Computed values

r2SCAN+rVV10 run on PuPbCl₆ [R3̄, rhombohedral] finished: abs(m_spin) on Pu (SOC) = 3.67 μB, spin contribution to the total magnetic moment with SOC = 3.84 μB per formula unit
r2SCAN+rVV10 run on Am2Bi [I4/mmm] finished: abs(m_spin) on Bi (SOC) = 0.15 μB, spin contribution to the total magnetic moment with SOC = 14.29 μB per formula unit
r2SCAN+rVV10 run on Sc₃MnK₃Te₈ [R3̄m, rhombohedral] finished: abs(m_spin) on Mn (SOC) = 3.96 μB, spin contribution to the total magnetic moment with SOC = 3.43 μB per formula unit
r²SCAN run on AuCoTa [Cmcm, orthorhombic] finished: abs(m_spin) on Co (SOC) = 1.16 μB
r2SCAN+U+rVV10 run on VGaI₄ [P2/m, monoclinic] finished: abs(m_spin) on Ga (SOC) = 0.22 μB, abs(m_spin) on V (SOC) = 2.60 μB
r²SCAN run on double perovskite IrInSr₂O₆ finished: abs(m_spin) on Ir (SOC) = 0.71 μB
r²SCAN run on AmRa₅O₆ [C2/m, monoclinic] finished: abs(m_spin) on Am (SOC) = 5.73 μB
r²SCAN run on SnPd₄Mn₂Sb [R3̄m, rhombohedral] finished: abs(m_spin) on Mn (SOC) = 4.23 μB, spin contribution to the total magnetic moment with SOC = 8.94 μB per formula unit
r²SCAN run on Pt₂EuH₆ [P4/mmm, tetragonal] finished: abs(m_spin) on Eu (SOC) = 6.58 μB
r2SCAN+rVV10 run on NpLaRb₂Se₄ [P2/m, monoclinic] finished: abs(m_spin) on Np (SOC) = 3.60 μB
r²SCAN run on PtPdCo [Cmcm, orthorhombic] finished: abs(m_spin) on Co (SOC) = 2.23 μB, abs(m_spin) on Pd (SOC) = 0.25 μB, abs(m_spin) on Pt (SOC) = 0.42 μB, spin contribution to the total magnetic moment with SOC = 2.77 μB per formula unit
r2SCAN+rVV10 run on USr₂P₃ [C2/m, monoclinic] finished: abs(m_spin) on U (SOC) = 1.36 μB